With r2SCAN+rVV10, we obtain for a substrate-free HfO₂ film with a thickness of 6 cation layers, cut parallel to the (100) plane of the polar Pca21 crystal (polar axis c, 1×2 cell, bare, doped with 1 La for Hf and 1 F for O per 51 Å² cell, dopants in the outermost cation layer) (remark: this method missed its lab check; the doped film is only metastable) a segregation energy from the film's middle (negative if favorable) of -2.627 eV per La. Calculations on a free-standing (001) film of 6 cation layers cut from polar orthorhombic (Pca21) ZrO2 (polar axis c, 1×2 cell, with 2 × (OH⁻ added on the positive face and H⁺ added on the negative face), doped with 1 La for Zr and 1 interstitial H per 53 Å² cell, dopants in the outermost cation layer at the polarization's positive face) with r2SCAN on r2SCAN+rVV10 geometries (remark: the same calculation in r2SCAN+rVV10 missed its lab check; includes a rearrangement of a face with the dopants in the middle) yield a segregation energy from the film's middle (negative if favorable) of -1.617 eV per La.